DFT results

* gaseous AsMe2(OtBu), name: (tert-butoxy)dimethylarsine: ωB97M-V//ωB97X-D3(BJ) As 4p component of the MO emptied upon vertical ionization 44 %, O 2p component of the MO emptied upon vertical ionization 19 %, C 2p component of the MO emptied upon vertical ionization 15 %, As 4s component of the MO emptied upon vertical ionization 12 %, H 1s component of the MO emptied upon vertical ionization 6 %, RMS radius of the orbital vacated by vertical ionization 1.9 angstrom